First-principles data

We ran r2SCAN on rhombohedral HfV2Co (space group R3m) and found that its mass density is 9.53 g/cm3, its energy relative to the most stable decomposition products is 59 meV atom⁻¹, its E_coh per atom is 5.26 eV per atom and its electronic density of states at the Fermi level N(E_F) is 0.73 per eV per atom.

We ran r2SCAN+rVV10 on rhombohedral MgPNS2 (space group R-3) and found that its mass density is 1.93 g/cm3, its energy relative to the most stable decomposition products is 173 meV atom⁻¹ and its E_coh per atom is 4.07 eV per atom.